LAK on r²SCAN geometries predicts that an O atom (bonded to 1 In, 1 Ga and 1 Zn; 3.03 Å from the defect) at an O vacancy holding two H (charge 0; as two H on metals; the missing O was bonded to 1 In, 1 Ga and 1 Zn; nearest metals Zn at 2.6 Å, In at 2.6 Å, Ga at 2.7 Å, Zn at 2.9 Å and Zn at 3.2 Å) in amorphous InGaZnO4 with a low mass density of 5.53 g cm⁻³ (remark: such values missed their lab check; a learned potential made the glass) has an oxygen-17 quadrupolar coupling C_Q of 4.85 MHz.